Simulation summary

rhombohedral Y3Ag4AsS8 [R-3m, no. 166]; r2SCAN; bulk modulus 71 GPa
Ba2Mg6In3 [P-62m]; r2SCAN; bulk modulus 32 GPa
ZrTi2N4 [Cmcm]; r2SCAN; bulk modulus 259 GPa
monoclinic Y2BiGaS6 [P21/m, no. 11]; r2SCAN+rVV10; bulk modulus 37 GPa